Simulation summary

MnFeSe2F2 (#6) by rev-vdW-DF2 → net magnetic moment 1.1 μB per atom
(110) HfTiMnRh surface (#99), 8.7 Å film by r2SCAN meta-GGA (remark: doubtful) → net magnetic moment 0.3 μB per atom
Cu2GaFeS4 (#5) by HSE06 hybrid DFT → net magnetic moment 0.6 μB per atom
(001) clinopyroxene CoGeO3 surface, 9.9 Å film by DFT (PBEsol) → net magnetic moment 0.6 μB per atom
(100) Cs2OsCl5Br surface (#107), 7.3 Å film by HSE12s → net magnetic moment 0.2 μB per atom
(11-20) KVSe2 surface (#194), 3.5 Å film by PBEsol+SOC → net magnetic moment 0.5 μB per atom
Mg2Co3O8 (C2/m) by N12 → net magnetic moment 0.2 μB per atom
(010) PdNi3 surface (#12), 5.2 Å film by DFT (PBEsol) → net magnetic moment 0.6 μB per atom
(100) Fe7Ir surface (#139), 6.0 Å film by r2SCAN meta-GGA → net magnetic moment 2.6 μB per atom
Li2PbMnCl6 (R-3) by BEEF-vdW → net magnetic moment 0.5 μB per atom
MnFePd4Al8 (#10) by AM05 → net magnetic moment 0.2 μB per atom
(100) Rh4CoNi5 surface (#12), 12.8 Å film by r2SCAN meta-GGA → net magnetic moment 1.1 μB per atom
Ni4Te3SO4 (I4mm) by r2SCAN meta-GGA → net magnetic moment 0.4 μB per atom
Mg4MnSTe4 (I-4), (100) surface, 19.7 Å film by HISS → net magnetic moment 0.5 μB per atom
(100) CeNi2P2 surface (#139), 7.8 Å film by PBEsol+SOC → net magnetic moment 0.1 μB per atom
Co, (0001) thin film, about 15 Å thick by HSE06 hybrid DFT → net magnetic moment 2.0 μB per atom